Calculations on Ca₇Sn₂Bi₂ [R3̄m] (temperature: 900, bands: hse06, doping: 19) with Boltzmann transport in two models of scattering (r2SCAN's bands fitted to HSE06's, with spin-orbit coupling) yield a dual-sign Seebeck coefficient at 900 K of 33 μV K⁻¹.